{"compound": "hexagonal Nb₂KS₄", "space_group": "P-6m2", "method": "r2SCAN+rVV10", "mass per unit volume [g/cm^3]": 3.75, "energy relative to competing phases [meV/atom]": 7, "cohesive energy [eV atom⁻¹]": 5.28, "electronic density of states at the Fermi level N(EF) [per eV per atom]": 0.28}